Computed values

Compound, Functional, Result
Σ3 twist (110) grain boundary in Mo with S in hole 1 and S for its roomy atom, "LDA (SIESTA, on a learned potential's structure, single-ζ)", area-specific resistance 1.413 fΩ m²
"B for Si in the film (site 2, with 4 Ti and 2 Si as neighbours) at a contact of amorphous Ti0.50Si0.50 on Si, sample 14", a tunnelling model on HSE06+SOC, log10 of the specific contact resistivity in Ω·cm² -8.35
"Si hopping along O-Si⁴⁺-O at a Si(110)/SiO2 interface, model D (around 29: Si-O-Si 158° and 144°)", "r2SCAN (CP2K, relaxed)", formation energy E_f relative to the atom in bulk crystalline Si 4.43 eV; hop reaction energy (EFS − EIS) -1.17 eV
silicon contacted by amorphous Zr0.50Si0.50 (sample 2) with Sn in place of Si at site 1 of plane 4 (4 neighboring Si atoms), "PET-MAD (a learned potential, unrelaxed)", E_seg relative to the bulk 0.149 eV
Cu Σ5(310) GB with O_i (site 1) + S_i (site 2), PET-MAD (a learned potential), segregation energy per defect -1.10 eV; grain boundary energy (GBE) -0.806 J/m²; GB excess volume 1.38 angstrom
"oxygen on W(110), after 30 L of O2 at 200 K", kinetic Monte Carlo on the mean of r2SCAN and BEEF-vdW, O_ads coverage 0.97 ML
a Σ9(221) grain boundary in Ir with P in hole 1, PET-MAD (a learned potential), segregation energy per defect -1.30 eV; grain boundary energy (GBE) 0.229 J/m²; GB excess volume 0.635 angstrom
chemisorbed O on 1 ML Ru/Pt(111) after dosing 1.5 L of O2 at 400 K, kinetic Monte Carlo on r2SCAN (our DFT code), O_ads coverage 0.046 ML
GB in Ru with boundary plane (11-23), r²SCAN, grain boundary energy (GBE) 1.87 J/m²; GB excess volume 0.291 angstrom; area-specific resistance 0.6541 fΩ m²
"B for Si in the film (site 9, with 5 Ti and 1 Si as neighbours) at a contact of amorphous Ti0.50(Si,Ge)0.50 on Si0.5Ge0.5, sample 12", "r2SCAN (VASP, relaxed)", E_seg relative to the bulk 0.337 eV; electron barrier height shift 0.00131 eV; dopant-induced volume change ΔV -0.907 Å³
Σ3(111) GB in Mo with interstitial O at site 3 in a 2× supercell, PET-MAD (a learned potential), segregation energy per defect -1.74 eV; GB excess volume 0.405 angstrom
a (10-14) grain boundary in Ru with S in hole 1 and S for its tight atom, PET-MAD (a learned potential), segregation energy per defect -0.886 eV; grain boundary energy (GBE) 0.523 J/m²; GB excess volume 0.933 angstrom